When anatase-type TiO<sub>2</sub> containing 1 interstitial Li and 1 Ti-site Sc for every 16 formula units (minimum-energy configuration among those examined, at zero applied stress) is calculated with r2SCAN+rVV10 (remark: this method missed its lab check; the rutile cell can't hold a distortion that may lower it; these methods wrongly put other TiO2 phases below rutile), the energy relative to the rutile phase is -22.6 meV per formula unit.